Simulation summary

NiCu14Sn (space group Amm2); r²SCAN; density of states at the Fermi level: 0.32 per eV per atom
AuGa4S7 (space group Pmn21, No. 31); r2SCAN+rVV10; me* along a: 1.6 m₀; effective electron mass in the b direction: 6.8 m₀; c-axis electron effective mass: 10 m₀
lithium sodium carbonate (NaLiCO3) (space group P1, No. 1); r2SCAN shifted to the HSE06 gap; principal refractive index at 589 nm (axis close to the bc-plane normal): 1.43; RI at 589 nm (24° from the c axis): 1.58; principal refractive index at 589 nm (54° from b): 1.58
Bi11Co2O20 (space group P1); r2SCAN+U; hole mass 6° off the ab-plane normal: 1.1 m₀; hole eff. mass (22° from [110]): 1.8 m₀; hole mass 15° off the a-axis: 3.0 m₀